Computed values

interstitial Zn near the amorphous-SiO2-on-amorphous-InGaZnO4 interface (model 2) (3.9 Å into the amorphous SiO2 from interface 2, bonded to 3 O at charge +2, unbonded at charge 0) was studied in HSE06 (remark: one site in one model; one charge is only metastable; this method missed its lab check), where its transition level above valence band of amorphous InGaZnO4 (+1/0) equals 3.43 eV, its transition level below conduction band of amorphous InGaZnO4 (+1/0) equals -0.81 eV, its transition level above valence band of amorphous SiO2 (+1/0) equals 4.37 eV and its transition level below conduction band of amorphous SiO2 (+1/0) equals 3.10 eV.